| Crystal | Symmetry | Case | Functional | Remark | Surface energy [J/m2] |
|---|---|---|---|---|---|
| Hf2RuAu6 | C2/m, monoclinic | (001) slab, slab thickness = 12.4 Å | GGA-PBEsol | - | 1.62 |
| La3ZnN | R-3c, rhombohedral | (11-20) slab, slab thickness = 7.0 Å | GGA-PBEsol | - | 0.93 |
| Ta3W3Mo | R3m, rhombohedral | (11-20) slab, slab thickness = 6.8 Å | MACE-MPA-0 (machine-learned potential) | - | 2.96 |
| ordered InP0.5Sb0.5 | Cm, monoclinic | (010) slab, slab thickness = 4.4 Å | r2SCAN meta-GGA | - | 0.43 |
| HfIn2 | Cmmm, orthorhombic | (010) slab, slab thickness = 20.2 Å | r2SCAN meta-GGA | - | 1.19 |
| InBP2 | P3m1, trigonal | (11-20) slab, slab thickness = 5.4 Å | PET-OMat-S (machine-learned potential) | - | 0.13 |
| L12 TiCo3 | - | (311) slab, slab thickness = 4.3 Å | r2SCAN+rVV10 | doubtful: it includes the strain energy of another functional's geometry | 2.81 |
| KCd2Zn2As3 | R-3m, rhombohedral | (11-20) slab, slab thickness = 6.3 Å | PET-MAD-S 1.6 (machine-learned potential) | - | 0.54 |
| HfTiPdCu | P4mm, tetragonal | (110) slab, slab thickness = 6.8 Å | HSE06 hybrid DFT | doubtful: it includes the strain energy of another functional's geometry | 1.80 |
| Sc3Rh2In3 | P-62m, hexagonal | (10-10) slab, slab thickness = 6.4 Å | r2SCAN meta-GGA | - | 1.57 |
| GeTe2 | I-42d | (110) surface, 12.4 Å film | DFT-LDA | doubtful: it includes the strain energy of another functional's geometry | 0.45 |
| Sr2YSbO6 | R-3 | (11-20) surface, 5.9 Å film | r2SCAN+D3(BJ)-ATM | - | 1.39 |